r²SCAN gives Y2Pt5Cu5 (space group Pmmm) a N(EF) including spin-orbit coupling of 0.40 per eV per atom and a cohesive energy with SOC of 5.06 eV/atom.

r2SCAN+rVV10 predicts that Sb2AsP (space group Pm) has a N(EF) including spin-orbit coupling of 0.09 per eV per atom.

r²SCAN gives GdPtGe2 (space group Immm) a N(EF) including spin-orbit coupling of 0.26 per eV per atom.

r²SCAN predicts that FeIrZn (space group Imm2) has a N(EF) including spin-orbit coupling of 0.61 per eV per atom and a cohesive energy with SOC of 4.29 eV/atom.

r²SCAN predicts that YbPdO3 (space group Cmcm) has a N(EF) including spin-orbit coupling of 0.74 per eV per atom.

r2SCAN+rVV10 predicts that La6GeP2Te3 (space group C2/m) has a N(EF) including spin-orbit coupling of 0.40 per eV per atom.

r²SCAN gives Sc2US4 (space group Cmcm) a N(EF) including spin-orbit coupling of 0.34 per eV per atom.

r²SCAN predicts that HfZr3C2Te2 (space group P3m1) has a N(EF) including spin-orbit coupling of 0.20 per eV per atom.